| formula | symmetry | case | theory | remark | result | observed |
|---|---|---|---|---|---|---|
| strontium lead titanium oxide SrPbTi2O6 | No. 25 | fixed BaPbTi2O6 cell | GW (G0W0 from PBE) | - | computed bandgap 3.6 eV | Pb0.5Sr0.5TiO3 (alloy): optical gap = 3.55 eV (film) |
| SnPb2SiGe4 | Amm2 | +1.5% biaxial strain in the (010) plane | DFT (LDA) | doubtful: the average over energy may be far from the value at the Fermi level itself, and can even change the other way | electronic DOS in a window of about ±0.2 eV centered on the Fermi energy 0.074 states/eV per atom | - |
| CrPO2S2 | No. 65 | - | DFT-PBE | - | calculated density 3.850 g/cc; mean distance to the closest neighbouring atom 1.953 Å; unit-cell edge length a 6.013 Å; unit cell dimension b 8.030 Å; unit-cell parameter c 3.200 Å; mean bond length between the P site and its 2 nearest neighbours 1.752 Å | - |
| ZrTa3Si4 | Pmm2 | - | DFT-PBE | - | ΔHf -0.3 eV/atom | - |